Computed values

| Formula | Symmetry | Theory | Electrons per atom (filled shells, Cs 5p) | Band centre from the valence band top (filled shells, Cs 5p) [eV] | Electrons per atom (filled shells, Sc 3d) | Electrons per atom (filled shells, Cr 3d) | Band centre from the valence band top (filled shells, Cr 3d) [eV] | Electrons per atom (filled shells, Te 5s) |
|---|---|---|---|---|---|---|---|---|
| CrSc2Cs3Te6 | C2/m | r²SCAN+rVV10 | 6.0 | -9.41 | 1.6 | 4.8 | -2.10 | 1.8 |